Calculated properties

TaMn5 (Cmmm) was studied in r2SCAN meta-GGA (remark: doubtful), where its net spin moment equals 0.67 μ_B/atom.